Calculated properties

compound; space group; functional; result
LaPd6B; R-3m; r2SCAN; "Pd quadrupolar coupling constant C_Q (absolute value) 99.9 MHz; highest-frequency Pd NQR line 28.0 MHz; electric field gradient V_zz at B -0.16 ×10²¹ V/m²; η_Q(B) 0.00; B quadrupolar coupling constant C_Q (absolute value) 0.154 MHz; highest-frequency B NQR line 0.077 MHz"
rhombohedral Cs4RbK3H8; R-3m; r²SCAN+rVV10; "K quadrupolar coupling constant C_Q (absolute value) 1.31 MHz; highest-frequency K NQR line 0.674 MHz"